Simulation summary

r²SCAN gives MoRe$_2$Si (Fm$\bar{3}$m) a density of 14.55 g/cm³, a cohesive energy of 6.37 eV/atom and a states at Fermi level of 0.531 per eV per atom.
r²SCAN gives AuOTi$_3$ (Pm$\bar{3}$m) a density of 8.50 g/cm³, an energy above competing phases of -41 meV/atom, a cohesive energy of 5.48 eV/atom and a states at Fermi level of 0.65 per eV per atom.
r²SCAN predicts that ZnPt$_{2}$CaH (P4/mmm) has a density of 11.43 g/cm³, a cohesive energy of 4.13 eV/atom and a states at Fermi level of 0.239 per eV per atom.
r²SCAN predicts that BrF$_3$GePb (P3m1) has a density of 5.46 g/cm³ and a cohesive energy of 3.77 eV/atom.
r2SCAN+rVV10 predicts that AgS$_2$Sb (C2/c) has a density of 5.61 g/cm³, an energy above competing phases of 22 meV/atom and a cohesive energy of 3.27 eV/atom. In the lab, AgS2Sb (miargyrite, C2/c) shows a density of 5.25 g/cm³.
r2SCAN+rVV10 gives Cs3GeI3Br2 (Pmm2) a density of 4.46 g/cm³, an energy above competing phases of 32 meV/atom and a cohesive energy of 2.93 eV/atom.
r²SCAN gives Ba$_2$LuO$_8$RbSi$_2$ (C2/c) a density of 5.52 g/cm³, an energy above competing phases of -3 meV/atom and a cohesive energy of 6.17 eV/atom.
r²SCAN gives YbPdSn (Pnma) a density of 10.01 g/cm³, an energy above competing phases of -79 meV/atom, a cohesive energy of 4.02 eV/atom and a states at Fermi level of 0.91 per eV per atom.
r2SCAN+rVV10 gives Te$_3$TlZr (Pmmn) a density of 7.53 g/cm³, an energy above competing phases of 75 meV/atom, a cohesive energy of 3.86 eV/atom and a states at Fermi level of 0.28 per eV per atom.
r2SCAN+rVV10 predicts that MgAlGe (P4/nmm) has a density of 3.72 g/cm³, an energy above competing phases of 132 meV/atom, a cohesive energy of 3.26 eV/atom and a states at Fermi level of 0.33 per eV per atom.
GGA-PBE predicts that F$_8$LiN$_2$NaW$_2$ (P$\bar{4}$m2) has a density of 4.27 g/cm³, an energy above competing phases of 16 meV/atom and a cohesive energy of 5.05 eV/atom.
r²SCAN gives Ca$_2$Mg$_5$Pd$_3$ (P4/mbm) a density of 4.08 g/cm³, an energy above competing phases of 98 meV/atom, a cohesive energy of 2.93 eV/atom and a states at Fermi level of 0.49 per eV per atom.
r2SCAN+rVV10 predicts that B$_6$O$_{12}$RbTa (R$\bar{3}$c) has a density of 3.82 g/cm³, an energy above competing phases of 33 meV/atom and a cohesive energy of 6.76 eV/atom.
GGA-PBE gives BNi$_3$Zr (Pm$\bar{3}$m) a density of 7.56 g/cm³, an energy above competing phases of 213 meV/atom, a cohesive energy of 5.68 eV/atom and a states at Fermi level of 0.93 per eV per atom.
r2SCAN+rVV10 gives BaINO$_2$ (Pnma) a density of 4.48 g/cm³, an energy above competing phases of 190 meV/atom and a cohesive energy of 4.23 eV/atom.
rev-vdW-DF2 gives hexagonal PdTe a density of 8.95 g/cm³ and a states at Fermi level of 0.52 per eV per atom. As measured, it has a density of 9.18 g/cm³ (kotulskite, nickeline type).
r2SCAN+rVV10 predicts that BaN$_2$RaZn (C2/m) has a density of 7.73 g/cm³, an energy above competing phases of 216 meV/atom and a cohesive energy of 3.40 eV/atom.
r2SCAN+rVV10 predicts that YTeCl (Pmmn) has a density of 4.24 g/cm³, an energy above competing phases of 40 meV/atom and a cohesive energy of 4.81 eV/atom.
r²SCAN gives C$_3$PdSr$_2$ (P3m1) a density of 4.17 g/cm³, an energy above competing phases of 39 meV/atom, a cohesive energy of 5.33 eV/atom and a states at Fermi level of 0.27 per eV per atom.
r²SCAN predicts that LiMoO$_3$ (P2$_1$/c) has a density of 4.76 g/cm³, an energy above competing phases of 67 meV/atom and a cohesive energy of 5.34 eV/atom.
r²SCAN predicts that Li7Sr3Si2 (P-3m1) has a density of 1.85 g/cm³ and a cohesive energy of 2.31 eV/atom.
r2SCAN+rVV10 predicts that CsI$_2$Li (Cmc2$_1$) has a density of 4.14 g/cm³, an energy above competing phases of 4 meV/atom and a cohesive energy of 2.91 eV/atom.
r²SCAN gives Zr7B10N2 (R-3m) a density of 6.35 g/cm³, an energy above competing phases of 6 meV/atom, a cohesive energy of 7.10 eV/atom and a states at Fermi level of 0.12 per eV per atom.
r²SCAN gives BaGa$_2$Tl$_2$ (I4/mmm) a density of 8.29 g/cm³, an energy above competing phases of 36 meV/atom, a cohesive energy of 2.76 eV/atom and a states at Fermi level of 0.24 per eV per atom.
r²SCAN gives F$_4$Pd (Fdd2) a density of 4.84 g/cm³, an energy above competing phases of -104 meV/atom and a cohesive energy of 2.89 eV/atom.
rev-vdW-DF2 gives (SCl2)(I2) (P2/c) a density of 3.54 g/cm³ and an energy above competing phases of 82 meV/atom.
r2SCAN+rVV10 gives Ba$_2$Cd$_3$MnSb$_4$ (P3m1) a density of 6.06 g/cm³, an energy above competing phases of 26 meV/atom and a cohesive energy of 2.98 eV/atom.
r2SCAN+rVV10 gives ZnSiSbAs (I212121) a density of 5.02 g/cm³, an energy above competing phases of 553 meV/atom, a cohesive energy of 2.69 eV/atom and a states at Fermi level of 0.51 per eV per atom.
r2SCAN+rVV10 gives BaGe$_2$Li$_2$ (I4/mmm) a density of 4.33 g/cm³, an energy above competing phases of 50 meV/atom, a cohesive energy of 3.23 eV/atom and a states at Fermi level of 0.52 per eV per atom.
r2SCAN+rVV10 predicts that CeCl2F6 (#71) has a density of 3.71 g/cm³, an energy above competing phases of 123 meV/atom and a cohesive energy of 3.71 eV/atom.
r2SCAN+D4 predicts that BiSeBr (Pnma) has a density of 6.71 g/cm³ and an energy above competing phases of -20 meV/atom. When it is measured, the density is 6.94 g/cm³ (298 K, X-ray).
r²SCAN predicts that CuLaO$_3$ (Pnma) has a density of 6.98 g/cm³ and a cohesive energy of 5.43 eV/atom.